DFT results

At the DFT (PBEsol) level, cubic IrAg₇ [No. 225] (at p = 6 GPa) shows a computed energy gap of 0.00 eV.
According to DFT-LDA, tetragonal CoIr₃ [No. 139] has a computed energy gap of 0.00 eV.
At the revPBE0 level, In2Ga3As5 [Imm2] (+3% biaxial strain in the (001) plane, other dimensions held) shows a computed energy gap of 0.82 eV. In the lab, Ga0.6In0.4As (alloy, F-43m) shows a band gap of 0.9 eV (polycrystal, direct, n-type, extrapolated to 0 K, optical absorption).
According to ωB97X, monoclinic Ag₂SiS₃ [No. 14] (+3% [010] uniaxial strain, lateral dimensions fixed) has a computed energy gap of 7.28 eV.